Computed values

We ran r2SCAN+rVV10 on AlN(0001) with 2.0 × 10¹⁴ HF/cm² adsorbed on an initial termination of 75% Al–NH2 and 25% Al–NH3 (surface area of 1.00 nm² per cell) (remark: from a provisional projection; the polar slab has an unscreened field) and found that its ⟨ICOHP⟩ of F–Al bonds, added F bound to 1 Al is -7.01 eV and its mean ICOBI per F–Al bond, added F with 1 Al neighbors is 0.53.